magnesium cadmium zinc oxide (MgCdZnO3) (P3m1), +4.5% uniaxial strain along [0001], other dimensions held | PBE+D3 | frequency of the lowest Γ-point optical mode (negative values denote imaginary frequencies): 60.59 cm-1